Crystal; Symmetry; Case; Functional; Static dielectric constant
scandium oxysulfide (Sc2O2S); P6_3/mmc; +0.5% uniaxial strain parallel to [1-100]; PBEsol; 17.1